formula, space group, functional, electron effective mass [m_0]
NiPdCl6, P-31c, r2SCAN+U+rVV10, 4.70